Calculated properties

At the r2SCAN on r2SCAN+rVV10 geometries level, reacted ZrCl4 (split into Cl2Zr (on N and Si) and 2 × Cl (on Si)) on bare β-Si3N4(10-10) (coverage 0.76 per nm²) (remark: other products may be lower) shows a ΔE_vac relative to the adsorbate-free surface of -0.17 eV.
At the HSE06 on r2SCAN geometries level, an O atom (bonded to 3 Zn; 3.43 Å from the defect) at interstitial H (charge -1; as a hydroxyl; nearest metals Zn at 2.3 Å, Zn at 2.4 Å, Zn at 2.4 Å, Zn at 2.7 Å and Ga at 2.9 Å) in amorphous Ga-Zn oxide (Ga:Zn = 1:2) (remark: such values missed their lab check; a learned potential made the glass; it may ionize in a larger cell; metals trap two of the electrons, and in HSE06 such forms are almost never as stable as charge +1; includes a lasting rearrangement of the glass) shows a ¹⁷O quadrupole coupling constant (C_Q) of 5.36 MHz.
At the r2SCAN level, an O atom (bonded to 2 Ga and 1 Zn; 3.28 Å from the defect) at an O vacancy (charge 0; the missing O was bonded to 2 In and 1 Ga; nearest metals Ga at 1.5 Å, In at 1.7 Å, In at 2.5 Å, Ga at 2.8 Å and Zn at 3.1 Å) in amorphous phase of In-Ga-Zn-O with 2:3:1 cation stoichiometry (remark: such values missed their lab check; a learned potential made the glass) shows a ¹⁷O quadrupole coupling constant (C_Q) of 5.63 MHz and a quadrupolar asymmetry of 0.33.
According to PBEsol on HSE06 geometries, Mg on Al's site next to Zn on Al's site in α-Al2O3 (R-3c) (charge +1, spin 3/2, about C1 symmetry, nucleus: Zn with 5 O at 1.90 to 2.07 Å, part of the defect, 5.62 Å from the atom with the most spin) has a ⁶⁷Zn quadrupolar coupling constant C_Q of -9.38 MHz and a spin-up minus spin-down electron count in the atom's Voronoi cell of 0.184 electrons.